Calculated properties

1. HfZrO4 (Pc), N on O's site next to Sr on Hf's site, polar orthorhombic phase, Hf and Zr in alternate (001) planes, charge -1, at a 4-fold site of O, C1 symmetry, local vibrational mode: the only one, mainly a stretch of O-N: RPBE at r2SCAN's lattice (remark: its lab check passed, but had no case like this; may lie within the host's longitudinal optical band) harmonic vibrational frequency 792 cm^-1
2. V_O with added Cl near the a-Al$_2$O$_3$/a-SiO$_2$ interface, 0.6 Å into the amorphous Al2O3 from interface 1: HSE06 (remark: one site in one model; includes a wider rearrangement of the stack; its depth differs with its charge; this method missed its lab check) Fermi level above the amorphous Al$_2$O$_3$ VBM at which charge states +1 and -1 have equal formation energy 3.99 eV
3. amorphous Ga-Zn mixed oxide with a molar Ga-to-Zn ratio of 2:1, Ga atom (bonded to 4 O at 1.84 to 1.89 Å) (the lower in coupling of 2 such), defect-free, quenched sample 5: r²SCAN (remark: such values missed their lab check; a learned potential made the glass) gallium-71 quadrupolar coupling C_Q -16.5 MHz, quadrupolar asymmetry parameter η$_Q$ 0.88
4. amorphous In-Ga-Zn oxide (In:Ga:Zn = 2:1:3), O atom (bonded to 4 Zn; 2.95 Å from the defect) at an O vacancy holding one H (charge +1; as H on metal; the missing O was bonded to 1 In and 2 Zn; nearest metals Zn at 1.8 Å, In at 2.0 Å, Zn at 2.6 Å, Zn at 3.4 Å and Zn at 3.4 Å): LAK on r2SCAN geometries (remark: such values missed their lab check; a learned potential made the glass; the sign means little, as η is near 1) ¹⁷O quadrupole coupling constant (C_Q) 0.90 MHz